We ran r2SCAN+rVV10 on hexagonal Lu<sub>3</sub>As<sub>2</sub>Te (#194) and found that its average volume per atom is 24 Å³/atom.
We ran r²SCAN on Sn3SeS2 (P31) and found that its crystal density is 5.23 g/cm^3, its E<sub>hull</sub> (compound itself excluded from the hull) is 76 meV per atom and its atomization energy per atom is 3.44 eV atom⁻¹.